DFT results

Li3CaCuTe3 (R3m) was studied in AFQMC on cohesion (with the RPA's size correction), where its cohesive energy by AFQMC equals 3.28 eV per atom and its share of the cohesive energy that comes from correlation equals 35 %.
Within AFQMC on cohesion (with the RPA's size correction), yttrium niobate (P2/c) is found to have a cohesive energy by AFQMC of 7.22 eV per atom and a share of the cohesive energy that comes from correlation of 36 %.
CaIrO3-type aluminium oxide (Cmcm) was studied in AFQMC on cohesion (with the RPA's size correction), where its cohesive energy by AFQMC equals 6.15 eV per atom and its share of the cohesive energy that comes from correlation equals 32 %. When Al2O3 (α, R-3c) is measured, the cohesive energy is 3052 kJ/mol, or 6.326 eV per atom (0 K, from formation enthalpies).
Be4SiC3 (I-4m2) was studied in AFQMC on cohesion (with the RPA's size correction), where its cohesive energy by AFQMC equals 5.37 eV per atom and its share of the cohesive energy that comes from correlation equals 29 %.
low-pressure magnesium boron nitride was studied in AFQMC on cohesion (with the RPA's size correction), where its cohesive energy by AFQMC equals 4.59 eV per atom and its share of the cohesive energy that comes from correlation equals 35 %.
BeCN2 (Cmc21) was studied in AFQMC on cohesion (with the RPA's size correction), where its cohesive energy by AFQMC equals 5.75 eV per atom and its share of the cohesive energy that comes from correlation equals 36 %.
Within AFQMC on cohesion (with the RPA's size correction), α-quartz germanium oxide is found to have a cohesive energy by AFQMC of 4.99 eV per atom and a share of the cohesive energy that comes from correlation of 41 %. Experimentally, it has a cohesive energy of 4.9094 eV per atom (hexagonal, 0 K).
aluminum antimonate (Cmmm) was studied in AFQMC on cohesion (with the RPA's size correction), where its cohesive energy by AFQMC equals 5.23 eV per atom and its share of the cohesive energy that comes from correlation equals 42 %.
Within AFQMC on cohesion (with the RPA's size correction), NaSbN2 (I-42d) is found to have a cohesive energy by AFQMC of 3.31 eV per atom and a share of the cohesive energy that comes from correlation of 68 %.
Within AFQMC on cohesion (with the RPA's size correction), RbSbO3 (R-3) is found to have a cohesive energy by AFQMC of 4.09 eV per atom and a share of the cohesive energy that comes from correlation of 52 %.
Within AFQMC on cohesion (with the RPA's size correction), HgBeTe2 (I-42d) is found to have a cohesive energy by AFQMC of 2.54 eV per atom and a share of the cohesive energy that comes from correlation of 47 %.
Within AFQMC on cohesion (with the RPA's size correction), KLiO2 (P21/m) is found to have a cohesive energy by AFQMC of 3.42 eV per atom and a share of the cohesive energy that comes from correlation of 50 %.
AgGeBr3 (P1) was studied in AFQMC on cohesion (with the RPA's size correction), where its cohesive energy by AFQMC equals 2.76 eV per atom and its share of the cohesive energy that comes from correlation equals 47 %.
beta-Si3N4 (P63/m) was studied in AFQMC on cohesion (with the RPA's size correction), where its cohesive energy by AFQMC equals 6.09 eV per atom and its share of the cohesive energy that comes from correlation equals 36 %. As measured, Si3N4 (hexagonal) has a cohesive energy of 5.93 eV per atom (atomization energy from thermochemical data at 298 K).
Ag3Cl2F (I4/mmm) was studied in AFQMC on cohesion (with the RPA's size correction), where its cohesive energy by AFQMC equals 2.84 eV per atom and its share of the cohesive energy that comes from correlation equals 41 %.
Within AFQMC on cohesion (with the RPA's size correction), Cs2Se2O7 (P1) is found to have a cohesive energy by AFQMC of 3.60 eV per atom and a share of the cohesive energy that comes from correlation of 59 %.
Si3PCl (Pmn21) was studied in AFQMC on cohesion (with the RPA's size correction), where its cohesive energy by AFQMC equals 4.23 eV per atom and its share of the cohesive energy that comes from correlation equals 40 %.
Within AFQMC on cohesion (with the RPA's size correction), MgTi(BO3)2 (R-3) is found to have a cohesive energy by AFQMC of 6.40 eV per atom and a share of the cohesive energy that comes from correlation of 31 %.
CuBSeS (I212121) was studied in AFQMC on cohesion (with the RPA's size correction), where its cohesive energy by AFQMC equals 4.19 eV per atom and its share of the cohesive energy that comes from correlation equals 45 %.
CaMgTe2 (P3m1) was studied in AFQMC on cohesion (with the RPA's size correction), where its cohesive energy by AFQMC equals 3.40 eV per atom and its share of the cohesive energy that comes from correlation equals 32 %.
4H-SiC (P63mc) was studied in AFQMC on cohesion (with the RPA's size correction), where its cohesive energy by AFQMC equals 6.47 eV per atom and its share of the cohesive energy that comes from correlation equals 31 %. In the lab, SiC (phase not stated) shows a cohesive energy of 6.34 eV per atom (bulk 3D crystal).
Within AFQMC on cohesion (with the RPA's size correction), LiZnScN2 (P3m1) is found to have a cohesive energy by AFQMC of 4.35 eV per atom and a share of the cohesive energy that comes from correlation of 46 %.
Within AFQMC on cohesion (with the RPA's size correction), TeSeO4 (Ima2) is found to have a cohesive energy by AFQMC of 3.55 eV per atom and a share of the cohesive energy that comes from correlation of 69 %.
MgSc2ON2 (P21/m) was studied in AFQMC on cohesion (with the RPA's size correction), where its cohesive energy by AFQMC equals 5.98 eV per atom and its share of the cohesive energy that comes from correlation equals 37 %.